Simulation summary

formula & system & functional & remark & log10 rate constant (cm3 molecule-1 s-1, 100 °C, high-P limit) & log10 rate constant (cm3 molecule-1 s-1, 200 °C, high-P limit) & log10 rate constant (cm3 molecule-1 s-1, 300 °C, high-P limit) & log10 rate constant (cm3 molecule-1 s-1, 400 °C, high-P limit) \\
\hline
gas-phase reaction MoH2Cp2 + Si(NH2)(OSiH3)3 → MoH2(NH2)Cp + Si(OSiH3)3(cyclo[CHCHCHCHCH]) & second reactant: a molecular model of an amino group on oxide; surface modeled: silicon oxynitride & transition-state theory with Eckart tunneling on PW6B95-D3(BJ)//ωB97X-D3(BJ) & not checked against measurements; another of the model's groups binds in the highest saddle, which may lie too low; part of the path wasn't followed, so the barrier may be higher & -49.5 & -42.8 & -38.5 & -35.4 \\
gas-phase protolysis TaH(NH2)2Cp2 + NH3 → Ta(NH2)3Cp2 + H2 & - & transition-state theory with Eckart tunneling on PW6B95-D3(BJ)//ωB97X-D3(BJ) & the same calculation in ωB97M-V missed its lab check on rates & -27.5 & -24.6 & -22.6 & -21.2 \\
gas-phase protolysis NbH3Cp2 + HI → NbH3CpI + CpH & - & transition-state theory with Eckart tunneling on r2SCAN-D4//ωB97X-D3(BJ) & the same calculation in ωB97M-V missed its lab check on rates; one step's saddle wasn't found in DFT & -30.9 & -27.1 & -24.6 & -22.9 \\
metathesis reaction SiH2I2 + SiCl(CH3)3 → SiHClI2 + SiH(CH3)3 in the gas phase & - & transition-state theory with Eckart tunneling on PW6B95-D3(BJ)//ωB97X-D3(BJ) & not checked against measurements & -37.9 & -33.1 & -30.0 & -27.8 \\
metathesis reaction AlF3 + SiH(CH3)3 → AlHF2 + SiF(CH3)3 in the gas phase & - & transition-state theory with Eckart tunneling on CCSD(T)//ωB97X-D3(BJ) & not checked against measurements & -17.3 & -16.7 & -16.2 & -15.9 \\
the gas-phase protolysis Rh(hfac)(CO)2 + (CH3)2NNH2 → Rh(CH3N(CH3)NH)(CO)2 + Hhfac & Hhfac: hexafluoroacetylacetone (enol), hfac: hexafluoroacetylacetonate & transition-state theory with Eckart tunneling on r2SCAN-D4//ωB97X-D3(BJ) & the same calculation in ωB97M-V missed its lab check on rates; a lower saddle may exist; one step's saddle wasn't found in DFT & -21.2 & -20.0 & -19.3 & -18.7 \\
gas-phase reaction of Ru(cod)(CO)2 with SiH2Cl2 to give RuH(SiHCl2)(cod)(CO)2 & cod: 1,5-cyclooctadiene & transition-state theory with Eckart tunneling on r2SCAN-D4//ωB97X-D3(BJ) & the same calculation in ωB97M-V missed its lab check on rates; overstated, as the saddle lies below the reactants; may be far slower at low pressure & -13.6 & -14.0 & -14.3 & -14.4 \\
addition reaction Mo((CH3)3CN)2(N(CH3)2)2 + SiH4 → Mo((CH3)3CNH)((CH3)3CN)(N(CH3)2)2(SiH3) in the gas phase & - & transition-state theory with Eckart tunneling on r2SCAN-D4//ωB97X-D3(BJ) & not checked against measurements; may be far slower at low pressure & -36.3 & -31.5 & -28.3 & -26.1 \\
MoOCl3 + SiH2Cl2 → MoO(SiHCl2)Cl2 + HCl (silylation, gas phase) & - & transition-state theory with Eckart tunneling on r2SCAN-D4//ωB97X-D3(BJ) & not checked against measurements & -29.5 & -26.5 & -24.5 & -23.0 \\
protonolysis reaction Pt(CH3)(OH)(CO)2(g) + H2O(g) → Pt(OH)2(CO)2(g) + CH4(g) & - & transition-state theory with Eckart tunneling on ωB97M-V//ωB97X-D3(BJ) & this method missed its lab check on rates & -42.6 & -36.7 & -32.7 & -29.8 \\
metathesis reaction WBr5 + SiH2Cl2 → WHBr4 + SiHBrCl2 in the gas phase & - & transition-state theory with Eckart tunneling on PBE0-D3(BJ)//ωB97X-D3(BJ) & not checked against measurements; strong spin-orbit coupling is left out & -21.9 & -20.6 & -19.8 & -19.2 \\
gas-phase ligand exchange Ir(acac)(cod) + AlI3 → Ir(cod)I + Al(acac)I2 & acac: acetylacetonate, cod: 1,5-cyclooctadiene & transition-state theory with Eckart tunneling on ωB97M-V//ωB97X-D3(BJ) & not checked against measurements; overstated, as the saddle lies below the reactants; the pair may be trapped as a complex & -9.8 & -9.8 & -10.5 & -11.4 \\
gas-phase protolysis WH2Cp2 + PH3 → WH2(PH2)Cp + CpH & - & transition-state theory with Eckart tunneling on PBE0-D3(BJ)//ωB97X-D3(BJ) & the same calculation in ωB97M-V missed its lab check on rates & -40.1 & -33.3 & -29.5 & -27.0 \\
the gas-phase silylation WOF4 + Si2Cl6 → WO(SiCl3)F3 + SiCl3F & - & transition-state theory with Eckart tunneling on PBE0-D3(BJ)//ωB97X-D3(BJ) & not checked against measurements & -39.0 & -34.1 & -30.8 & -28.4 \\
gas-phase reaction Rh(Me-amd)(CO)2 + NH2 → Rh(CH3NC(CH2)NCH3)(CO)2 + NH3 & Me-amd: N,N'-dimethylacetamidinate & transition-state theory with Eckart tunneling on PBE0-D3(BJ)//ωB97X-D3(BJ) & not checked against measurements & -15.1 & -14.8 & -14.5 & -14.3 \\
the gas-phase abstraction Al(CH3)3 + CF3 → Al(CH2)(CH3)2 + CHF3 & - & transition-state theory with Eckart tunneling on ωB97M-V//ωB97X-D3(BJ) & - & -17.6 & -17.0 & -16.5 & -16.2 \\
gas-phase protolysis MoH2Cp2 + (CH3)3CNH2 → MoH((CH3)3CNH)Cp2 + H2 & - & transition-state theory with Eckart tunneling on r2SCAN-D4//ωB97X-D3(BJ) & the same calculation in ωB97M-V missed its lab check on rates & -52.8 & -44.9 & -39.7 & -36.0 \\
metathesis reaction MoO2F2 + SiH(CH3)3 → MoH(O)2F + SiF(CH3)3 in the gas phase & - & transition-state theory with Eckart tunneling on PW6B95-D3(BJ)//ωB97X-D3(BJ) & not checked against measurements & -20.5 & -19.3 & -18.5 & -17.9 \\
gas-phase reaction SiH[N(CH3)2]3 + BH3 → SiH2[N(CH3)2]2 + BH2N(CH3)2 & - & transition-state theory with Eckart tunneling on PBE0-D3(BJ)//ωB97X-D3(BJ) & not checked against measurements; overstated, as the saddle lies below the reactants & -9.2 & -9.2 & -9.6 & -10.1 \\
gas-phase reaction of Rh(C2H4)2(acac) with PH3 to give RhH(C2H4)2(acac)(PH2) & acac: acetylacetonate & transition-state theory with Eckart tunneling on ωB97M-V//ωB97X-D3(BJ) & this method missed its lab check on rates; may be far slower at low pressure & -22.2 & -20.4 & -19.2 & -18.3 \\
protonolysis reaction Hf(OH)3Cl(g) + H2O(g) → Hf(OH)4(g) + HCl(g) & - & transition-state theory with Eckart tunneling on PW6B95-D3(BJ)//ωB97X-D3(BJ) & the same calculation in ωB97M-V missed its lab check on rates & -17.1 & -16.3 & -15.7 & -15.3 \\
protolytic cleavage of a ligand from Ti(CH3)Cl3 by (CH3)3CNH2 yielding Ti((CH3)3CNH)Cl3 and CH4 in the gas phase & - & transition-state theory with Eckart tunneling on ωB97M-V//ωB97X-D3(BJ) & this method missed its lab check on rates & -25.2 & -23.4 & -22.1 & -21.2 \\
gas-phase abstraction Cu(hfac)(vtms) + H → Cu(Si(CH2)(CH3)2(CHCH2))(hfac) + H2 & hfac: hexafluoroacetylacetonate, vtms: vinyltrimethylsilane, SiC5H12 & transition-state theory with Eckart tunneling on r2SCAN-D4//ωB97X-D3(BJ) & not checked against measurements & -11.7 & -11.5 & -11.3 & -11.2 \\
gas-phase reaction Hf(CH3)2Cp2 + HOSiH2OSiH2OH → Hf(OSiH2OSiH2OH)(CH3)2Cp + CpH & path: direct proton transfer from the second OH; second reactant: a molecular model of a pair of neighbouring silanols; surface modeled: silica & transition-state theory with Eckart tunneling on ωB97M-V//ωB97X-D3(BJ) & not checked against measurements; part of the path wasn't followed, so the barrier may be higher & -24.1 & -22.8 & -21.8 & -21.1 \\